DFT results

crystal & symmetry & case & theory & remark & a$_{iso}$(¹⁷O) [MHz] & ¹⁷O dipolar hyperfine coupling T (A∥ = a$_{iso}$ + 2T) [MHz] & ¹⁷O NQCC [MHz] & ∫(ρ↑ − ρ↓) dV over the atom's Voronoi cell [electrons] \\
\hline
cubic Y2O3 & Ia-3 & Hf on Y's site next to interstitial H, charge +1, spin 1/2, on the Y site with 6 O at a mean 2.28 Å, about C1 symmetry, nucleus: O with 4 Y at 2.26 to 2.33 Å and 1 H at 2.48 Å, 2.48 Å from the atom with the most spin & DD-PBE0 on HSE06 geometries & this charge is never the stable one & -14.2 & -9.39 & -1.12 & 0.053 \\